Crystal; Symmetry; Functional; Result; expt.
Cu3MoO4; P-1; r²SCAN+U; "D_calc 5.86 g/cm³; energy relative to competing phases 62 meV atom⁻¹"; -
titanium(III) oxyfluoride (TiOF); P4/mmm, tetragonal; r²SCAN+rVV10; "D_calc 4.32 g/cm³; E_coh 6.31 eV atom⁻¹; electronic density of states at the Fermi level N(EF) 0.381 per eV per atom"; TiOF (rutile, P42/mnm): density 4.22 g/cm³ (X-ray density, X-ray cell)